Calculations on a free-standing (100) film of 6 cation layers cut from antipolar orthorhombic (Pbca) Hf0.5Zr0.5O2 (indexed on a 10.0 × 5.2 × 5.1 Å cell, Hf and Zr in alternate planes, 2×1 cell, bare) with r²SCAN+rVV10 (remark: not checked against measurements) yield an average bond length in cation layer 1 from the surface (averaged over both surfaces) of 2.061 Å, an average bond length in cation layer 2 from the surface (averaged over both surfaces) of 2.132 Å and an average bond length in cation layer 3 from the surface (averaged over both surfaces) of 2.139 Å.
Calculations on a free-standing (-111) film of 5 cation layers cut from monoclinic (P21/c) ZrO2 (with 4 × (O added as a peroxide) on each face per 44 Å² cell) with r²SCAN+rVV10 (remark: not checked against measurements) yield an average bond length in cation layer 1 from the surface (averaged over both surfaces) of 2.154 Å, an average bond length in cation layer 2 from the surface (averaged over both surfaces) of 2.145 Å and an average bond length in cation layer 3 from the surface (averaged over both surfaces) of 2.146 Å.
With r²SCAN+rVV10, we obtain for a slab model of the tetragonal HfO2 (110) surface (P42/nmc, free-standing, 6 cation layers) (indexed on a 3.6 × 3.6 × 5.2 Å cell, with 2 NH3 taken up on each face per 26 Å² cell) (remark: not checked against measurements; the film left that phase as it relaxed, and what it became depends on the search; the phase may yet survive in DFT) an average bond length in cation layer 1 from the surface (averaged over both surfaces) of 2.114 Å, an average bond length in cation layer 2 from the surface (averaged over both surfaces) of 2.120 Å and an average bond length in cation layer 3 from the surface (averaged over both surfaces) of 2.119 Å.